Computed values

## Li12Cl9I2Br (space group C2/m)
LAK results
remark: doubtful: it includes the strain energy of another functional's geometry
mixing enthalpy with respect to R-3m Li4Cl3Br and R-3m Li4Cl3I: 0.901 meV/atom